First-principles data

crystal  method  energy of the doublet relative to the quartet [kJ/mol]
gaseous Co(OSi(OH)3)Cp  ωB97M-V//ωB97X-D3(BJ)  37.3